Within HSE12s, InGa5BN7 (space group R3m) is found to have a calculated minimum direct band gap of 2.081 eV and a direction-averaged hole mass m<sub>h</sub> (harmonic mean) of 0.672 m_e. Within GGA-PBEsol, trigonal InAl<sub>2</sub>P<sub>2</sub>As (space group P3m1, trigonal) (ε<sub>biax</sub> = +3% in the (10-10) plane) is found to have a calculated minimum direct band gap of 0.528 eV.